With hybrid DFT (HSE06), we obtain for trigonal HgSiSe in P3m1 a density of states within about 0.2 eV of the Fermi level of 0.239 states/eV per atom and a mean Fermi velocity of 9.357 10⁵ m/s.

With DFT (PBEsol), we obtain for HfAlIr2 in Fm-3m a volume of 15.5 Å³/atom.

Calculations on trigonal In2Sb4N3P3 in P3m1 with rVV10 yield a density of states within about 0.4 eV of the Fermi level of 0.373 states/eV per atom.

With DFT (r2SCAN), we obtain for tetragonal Cu-Zn-In compound Cu5Zn4In in P4/mmm (-0.8% uniaxial strain parallel to [110]) a mean transverse strain of 0.238 %.

With r²SCAN+rVV10, we obtain for trigonal Mo2V2S3Te5 in P3m1 a density of states within about 0.4 eV of the Fermi level of 0.230 states/eV per atom, a spin polarisation near the Fermi level of 2.45 % and a largest spin moment on one atom of 1.121 μB.

Calculations on Ge2H12Ga2N2 in P21/c with DFT (LDA) yield a hole mass (harmonic mean over directions) of 1.246 m_e.

Calculations on rhombohedral KInC2O6 in R-3 with DFT (r2SCAN) yield a theoretical smallest direct gap of 4.750 eV.

Calculations on tetragonal Zr2GeAsTe2 in P-4m2 with rev-vdW-DF2 (remark: without LO-TO splitting) yield a top optical phonon of 235 cm-1.

With GLLB-SC, we obtain for K2CdSnI6 in R3 (-2% biaxial strain in the (0001) plane) a hole mass (harmonic mean over directions) of 0.767 m_e.

With DFT (PBEsol), we obtain for MnFePtPd in Imm2 a bulk modulus of 177 GPa.

With hybrid DFT (HSE06), we obtain for Zr6MnSn2 in P-62m (at 8 GPa) a theoretical band gap of 0.00 eV.

Calculations on FePt3 in I4/mmm (-1.5% biaxial strain in the (001) plane) with HSE12s yield a net moment of 1.23 μB/atom. As measured, unstrained FePt3 (disordered, Fm-3m) has a saturation moment per atom of 1 μB (disordered by plastic deformation, 24.9 at.% Fe).

Calculations on tetragonal V-Au compound VAu4 in I4/m (spin-parallel state) with DFT (LDA) yield a volume of 15.9 Å³/atom.

With PET-MAD-S 1.6 (machine-learned potential), we obtain for hexagonal Th-Bi compound ThBi in P6_3/mmc an energy of formation of -0.71 eV/atom.

With PET-MAD-S 1.6 (machine-learned potential), we obtain for tetragonal francium lithium mercury telluride FrLiHgTe2 in I-4m2 a bulk modulus of 21 GPa.

With PET-MAD-S 1.6 (machine-learned potential), we obtain for Ca2Ta2O7 in Fd-3m (+0.8% uniaxial strain along [111]) an energy relative to the unstrained cell of 0.642 meV/atom and a uniaxial stress, positive in tension of 2.028 GPa.